DFT results

Calculations on Mg3Ru5RhSn3 [#119] with r²SCAN yield a volumetric mass density of 9.25 g/cm^3, an energy relative to competing phases of 28 meV/atom, a crystal binding energy relative to isolated atoms of 4.55 eV/atom and a total density of states (TDOS) at E_F of 0.77 per eV per atom.